Calculated properties

Bi4Te4SO (P2/m) by B3LYP (remark: doubtful: it includes the strain energy of another functional's geometry) => excess enthalpy over a mechanical mixture of R-3m Bi2Te2S and R-3m Bi2Te2O 26.10 meV/atom